(001) Pd3AuCu surface (C2/c), 6.7 Å film | DFT-PBEsol | work function φ 5.33 eV
ScTi2Zn6 (P6/mmm), (10-10) surface, 19.1 Å film | DFT-PBEsol | work function φ 4.61 eV
(001) tantalum surface (Im-3m), 4.9 Å film | SCAN+rVV10 | work function φ 3.86 eV [expt.: work function = 4.15 eV (single crystal, (001) face)]
BeCu (Pm-3m), (110) surface, 3.8 Å film | DFT-r2SCAN | work function φ 4.92 eV
PtZnIn, film, in (110) orientation,, about 11 Å thick | DFT-r2SCAN | work function φ 4.37 eV
Ta2WGe6 (C222), (001) surface, 13.4 Å film | DFT-PBEsol | work function φ 4.30 eV
(110) Ba4Mg5La surface (P4/mmm), 8.9 Å film | r2SCAN+SOC | work function φ 2.64 eV
(001) Ir2Rh surface (Immm), 4.0 Å film | HISS | work function φ 4.19 eV